Compound	Case	Method	Remark	Result
pristine (111) facet of Rh	ordered monolayer of the sulfonic acid C4H10O3S (R-SO3H → RSO3* + ½ H2, R = butyl), 4.02 molecules per nm², 1 per cell	rev-vdW-DF2	not checked against measurements	SAM formation energy per molecule vs the unfunctionalized surface and gas-phase precursor (negative if exothermic) -1.38 eV; reaction energy per unit area relative to the uncoated surface and gas-phase molecules (negative = favorable) -5.5 eV/nm²; bare-substrate work function 5.46 eV
Si(110) with every atop Si site capped by one H atom	ordered monolayer of the alkene C8H8 (Si-H* + R-CH=CH2 → Si-CH2CH2R*, R = phenyl), 4.79 molecules per nm², 2 per cell	optB88-vdW on rev-vdW-DF2 geometries	not checked against measurements	SAM formation energy per molecule vs the unfunctionalized surface and gas-phase precursor (negative if exothermic) -1.73 eV